the gas-phase ligand exchange MoOCl4 + GeH4 → MoH(O)Cl3 + GeH3Cl / CCSD(T)//ωB97X-D3(BJ) (remark: not checked against measurements; its basis overbinds saddles with such heavy atoms, so the barrier is probably too low) / H(TS) − H(separated reactants) at 298 K on the singlet (S = 0) surface: 83.4 kJ/mol
indium monophosphide, point defect Pᵢ, C2 geometry, q = -1 / r2SCAN (remark: may depend on the cell's size and k-points) / phosphorus–phosphorus bond distance in the defect centre: 2.174 Å / net spin magnetic moment: 0 Bohr magnetons
amorphous In-Zn-O with In:Zn = 2:1, In atom (bonded to 5 O and 1 H; to 6 O without the defect; 2.11 Å from the defect) at an O vacancy holding one H (charge +1; as H on metal; the missing O was bonded to 3 In and 1 Zn; nearest metals In at 2.1 Å, In at 2.2 Å, In at 2.5 Å, Zn at 2.7 Å and In at 3.6 Å) / HSE06 on r2SCAN geometries (remark: such values missed their lab check, which had only other elements; a learned potential made the glass; includes a lasting rearrangement of the glass) / C_Q (e²qQ/h) of ¹¹⁵In: 177 MHz
(1̄11)-oriented monoclinic ZrO₂ after surface hydroxylation (4.5 × 10¹⁴ OH/cm² in bridging sites), intact adsorbed 1,3-dimethylimidazol-2-ylidene, surface coverage 0.75 nm⁻² / r2SCAN on r2SCAN+rVV10 geometries (remark: a bond of the surface opens) / vacuum-level shift upon adsorption (vs. the adsorbate-free surface): -0.87 eV